Simulation summary

Compound, Symmetry, Case, Method, Result
SrAgAl6, "P4/mmm, No. 123", "(001) face, a half-occupied layer of Sr termination above Al", r²SCAN, "Sr surface-atom displacement along the outward normal, referenced to the slab center -0.21 Å"
Zr5AlSn3, "P63/mcm, No. 193", "(10-11) face, a half-occupied layer of Al termination above Zr", r²SCAN, specific surface energy 1.73 J/m2